compound	symmetry	functional	shear modulus G [GPa]	Young's modulus E [GPa]
ScHf<sub>3</sub>N<sub>4</sub>	Cmmm	r²SCAN	181	442
NaZr<sub>3</sub>O<sub>2</sub>N<sub>2</sub>	R-3m	r²SCAN	94	235